Calculated properties

one Hf atom on free-standing monolayer 1H-WS2 with two S vacancies, one in each face and as close as they can be by r2SCAN+rVV10 (remark: this method missed its lab check) -> binding energy (at its deepest site, against the free atom, positive if bound) 5.87 eV, energy relative to the free atom (at the transition state for passing through) -0.61 eV, energy relative to bulk Hf (at its deepest site) 0.82 eV, energy relative to bulk Hf (at the transition state for passing through) 6.08 eV, energy relative to an adatom on the pristine sheet (at its deepest site) -3.70 eV, energy relative to an adatom on the pristine sheet (at the transition state for passing through) 1.56 eV
Ta(N(CH3)2)3 adsorbed on N-terminated ε-TaN(10-11) by RPBE//rev-vdW-DF2 (remark: the same calculation in rev-vdW-DF2 missed its lab check) -> formation energy (against Ta(s), CH4(g), NH3(g) and H2(g)) 5.14 eV
gaseous RuFCl2, name: dichlorofluororuthenium by ωB97M-V//ωB97X-D3(BJ) -> change in the anion's energy on relaxing from the neutral's geometry -0.65 eV
amorphous In-Zn mixed oxide with a molar In-to-Zn ratio of 5:1, O atom (bonded to 1 In and 2 Zn at 1.86 to 2.04 Å), sample 2, generated by quenching, no defect introduced by r2SCAN with semicore states (remark: such values missed their lab check; a learned potential made the glass) -> quadrupole coupling C_Q of ¹⁷O 4.96 MHz